| crystal | system | method | remark | result |
|---|---|---|---|---|
| bare θ-TaN(0001), ending in Ta | Cl atom (in Cl2Mo; bonded to Mo, and to 3 Ta of the surface) of reacted MoCl5 (split into Cl2Mo (on Ta) and 3 × Cl (on Ta)), surface coverage 1.12 nm⁻² | r2SCAN+rVV10 | the surface is metastable, as it has a lower form; other products may be lower | bond length Cl-Mo 2.39 Å; shortest bond length Cl-Ta (to the surface) 2.50 Å; longest bond length Cl-Ta (to the surface) 2.64 Å; height above the adsorbate-free surface's top heavy atom 1.9 Å |
| F-terminated rutile SnO2(110) (terminal F: 4.7 nm⁻², bridging F: 4.7 nm⁻²) | Cl atom (in Cl2MoO2; bonded to Mo; one of 2 alike) of reacted MoO2Cl2 (turned into Cl2FMoO2 (with F from the slab, on F and Sn)), surface coverage 0.78 nm⁻² | r2SCAN+rVV10 | other products may be lower | bond length Cl-Mo 2.29 Å; height above the adsorbate-free surface's top heavy atom 2.9 Å |
| hydroxylated bixbyite Y2O3(111) surface with 3.1 bridging OH groups per nm² | Cl atom (in ClMoO2; bonded to Mo, and to Y of the surface) of reacted MoO2Cl2 (split into ClMoO2 (on O and Y) and Cl (on Y)), surface coverage 0.52 nm⁻² | r2SCAN+rVV10 | other products may be lower | bond length Cl-Mo 2.44 Å; bond length Cl-Y (to the surface) 2.91 Å; height above the adsorbate-free surface's top heavy atom 1.7 Å |
| fully OH-functionalized Si(111), one OH per top-layer atom | Cl atom (in Cl2MoO2; bonded to Mo; one of 2 alike) of reacted MoO2Cl2 (split into Cl2MoO (on O) and O (on Si)), surface coverage 0.87 nm⁻² | r2SCAN+rVV10 | an idealized termination; other products may be lower | bond length Cl-Mo 2.32 Å; height above the adsorbate-free surface's top heavy atom 2.6 Å |